Simulation summary

compound	system	theory	remark	energy difference from the polar Pca2_1 film, E − E_film(Pca2_1) [meV per formula unit]
monoclinic (P21/c) Hf0.5Zr0.5O2	clamped to the polar phase's (101) plane at +2% biaxial strain, in its own lowest orientation, one quasi-random Hf16Zr16O64 cell	GGA-PBEsol	not checked against measurements	10.8